First-principles data

| crystal | symmetry | case | theory | remark | result |
|---|---|---|---|---|---|
| MoO2I2* dissociation to MoO2I* + I* on Si/Mo(321) with 5.4 Si atoms/nm² | - | cell cross-section 1.11 nm^2 | harmonic transition-state theory on RPBE//rev-vdW-DF2 | it may split as it lands; may be too fast, as any rise to the separated fragments isn't counted | decadic logarithm of the forward rate coefficient in s⁻¹ at 200 °C 9.1; decadic logarithm of the forward rate coefficient in s⁻¹ at 300 °C 9.7; decadic logarithm of the forward rate coefficient in s⁻¹ at 400 °C 10.1 |
| vanadium aluminum carbide | P6_3/mmc, No. 194 | Cl at a vacancy trap on the C sublattice, Cl coordinated by 6 V, vacancy formation energy included, Cl from HCl releasing H2, removed C referenced to elemental C | DFT (r2SCAN) | not checked against measurements | E_sol (no ZPE) 4.78 eV; solution energy E_sol including zero-point energy 4.81 eV |
| Al(N(CH3)2)2(Me-amd) adsorbed on Al/Cu-terminated η2-CuAl(001) (axes b < c < a) | - | Me-amd: N,N'-dimethylacetamidinate | detailed balance with unit sticking on optB88-vdW//rev-vdW-DF2 | the same calculation in rev-vdW-DF2 missed its lab check on binding energies | common logarithm of the desorption rate coefficient k_des in s⁻¹ at 200 °C -9.9; common logarithm of the desorption rate coefficient k_des in s⁻¹ at 300 °C -4.2; common logarithm of the desorption rate coefficient k_des in s⁻¹ at 400 °C -0.2 |
| substrate-free ZrO2 film 6 cation layers thick, cut parallel to the (001) plane of the monoclinic P21/c crystal | - | bare 2×1 supercell of 54 Å² with 1 Y substituting for Zr and 1 interstitial H, dopants in the surface cation layer | LDA on r²SCAN+rVV10 geometries | not checked against measurements | dissolution energy of bixbyite Y2O3 and H2O in the host, releasing monoclinic ZrO2 -1.618 eV per Y; vacuum-level offset of the doped film minus that of the undoped film (dopant-side face relative to the opposite face) -1.21 eV |